DFT results

With HSE06 hybrid DFT, we obtain for a Si dopant on a F site (SiF) in rhombohedral aluminum trifluoride (remark: a charge may not be stable; the host's gap may be too narrow) a (+2/+3) level relative to the valence band maximum of 4.78 eV, a (+2/+3) level's depth below the conduction band minimum of 5.76 eV, a (+1/+2) level relative to the valence band maximum of 5.01 eV and a (+1/+2) level's depth below the conduction band minimum of 5.52 eV. With r2SCAN meta-GGA, we obtain for an O atom (bonded to 2 In and 3 Zn; 3.42 Å from the defect) at an O vacancy (charge 0; the missing O was bonded to 1 In, 1 Ga and 1 Zn; nearest metals Ga at 1.5 Å, Zn at 1.7 Å, In at 2.1 Å, Ga at 2.8 Å and Ga at 3.3 Å) in low-density amorphous InGaZnO₄ (5.53 g/cm³) (remark: not checked against measurements; a learned potential made the glass; with the core hole its sign may differ) an initial-state contribution to the O 1s binding energy shift from the average over O atoms in the defect-free film of 0.17 eV and an initial-state ΔBE(O 1s) vs. the same atom without the defect of -0.04 eV.